formula; symmetry; system; theory; remark; cleavage energy [J m⁻²]
monoclinic ordered Sb2Se1.5Te1.5; Pm; ultrathin sheet, 2 monolayers; PET-OMat-S+D3(BJ) (machine-learned potential); -; 0.53
rhombohedral AgBiPCl; R3m; ultrathin sheet, 1-layer; PET-MAD-S 1.6+D3(BJ) (machine-learned potential); -; 0.84
ZrSSe; P3m1; sheet, 2 layers; PET-OMAD-S+D3(BJ) (machine-learned potential); -; 0.75
claudetite I (arsenic trioxide); -; ultrathin sheet, 2 monolayers; PBE+D3(BJ); -; 0.31
rhombohedral Sb2STe2; R3m; ultrathin sheet, 1-layer; PET-OMAD-S+D3(BJ) (machine-learned potential); -; 0.77
monoclinic ZrSnS4; P2/m; ultrathin sheet, 1-layer; PBE+D3(BJ); -; 0.35
1T-platinum diselenide; -; ultrathin sheet, 1-layer; DFT-LDA; doubtful: it includes the strain energy of another functional's geometry; 0.48
monoclinic ordered In0.5Ga0.5Se0.5Te0.5; Cm; ultrathin sheet, 1-layer; PBE+D3(BJ); -; 0.27